DFT results

Ba3Mg2Cu2As4 (P-3m1)
functional: DFT-r2SCAN
remark: without LO-TO splitting
top zone-centre optical mode: 290 cm^-1

Al₂In₂N₂PAs (Pmm2, orthorhombic), +2% biaxial strain in (100), no Poisson relaxation
functional: MACE-MPA-0 (machine-learned potential)
remark: doubtful: it relaxed to a cell whose proportions differ from the given one's by over 8%; without LO-TO splitting
top zone-centre optical mode: 581 cm^-1

Zn2N (Pnnm)
functional: DFT (LDA)
remark: without LO-TO splitting
top zone-centre optical mode: 449 cm^-1

Ba3SrTaNbO9 (P3m1)
functional: AM05
theoretical VBM–CBM gap: 3.10 eV

BaZn₂Ni (R3̄m, rhombohedral)
functional: DFT-HSE06
remark: without LO-TO splitting
top zone-centre optical mode: 185 cm^-1

La₂YO₃ (P3̄m1, trigonal)
functional: MACE-MPA-0 (machine-learned potential)
remark: without LO-TO splitting
top zone-centre optical mode: 338 cm^-1

CdZn₃S₂Se₂ (Cmm2, orthorhombic)
functional: DFT-PBEsol
lowest optical phonon frequency at Γ (imaginary shown as negative): 58.58 cm^-1

Sn₃Ge₈Pb (P3m1, trigonal), -2.25% isotropic strain within the (112̄0) plane
functional: GFN1-xTB (tight binding)
strain energy per atom: 6.662 meV/atom
average in-plane normal stress (+ tensile, − compressive): -1.715 GPa

AlInGa₂Sb₃As (Cm, monoclinic)
functional: PBEsol+SOC
theoretical VBM–CBM gap: 0.00 eV

Ga₃BP₃Bi (Amm2, orthorhombic)
functional: r²SCAN+D3(BJ)
E_form: -0.19 eV atom⁻¹

TaNb₂Mo₂Rh (I4mm, tetragonal)
functional: DFT-r2SCAN
ρ: 11.12 g/cm³
average distance from each atom to its closest neighbor: 2.750 angstrom
lattice parameter along the a axis: 4.553 angstrom
cell length c: 19.06 angstrom
mean bond length at the Ta site for 14-fold coordination: 2.961 angstrom
mean bond length at the Nb site for 14-fold coordination: 2.959 angstrom

AgZn₂GaO₄ (I4̄2m, tetragonal)
functional: LDA (VWN)
density of states within about 0.2 eV of the Fermi energy: 0.188 states/eV per atom